Simulation summary

According to HSE06, B19 WIr [Pmma] (+1.12% shear strain between [001] and [100]) has an average DOS within approximately ±0.2 eV of the Fermi level of 0.489 states/eV per atom and a Fermi velocity averaged over the Fermi surface of 6.433 10⁵ m/s. At the TM level, W3Pt [Pm-3n] shows an average DOS within approximately ±0.2 eV of the Fermi level of 0.892 states/eV per atom. At the PBEsol level, TiNi2Si6 (titanium nickel silicide) [#71] (biaxially strained by +2% in the (010) plane) shows an average DOS within approximately ±0.2 eV of the Fermi level of 0.473 states/eV per atom, an E(ε) − E(0) of 5.306 meV per atom and a mean biaxial stress (tension positive) of 2.831 GPa. At the PBEsol level, AgCu2Sb4 (silver copper antimonide) [#166] (remark: doubtful) shows an average DOS within approximately ±0.2 eV of the Fermi level of 0.479 states/eV per atom.